Computed values

Q: What does r²SCAN+rVV10 on rescaled rev-vdW-DF2 geometries give for substitutional S at a top-layer Si site of Ni/Si-terminated NiSi(111) (shortest axis b, longest axis c) (remark: the same calculation in rev-vdW-DF2 missed its lab check on pure metals)?
A: The reaction energy for substituting S for Si, consuming H2S(g) and releasing H2(g) and Si(s) is -0.69 eV and the E_segr from a like site at 4.9 Å depth to this site (negative if exothermic) is -1.70 eV.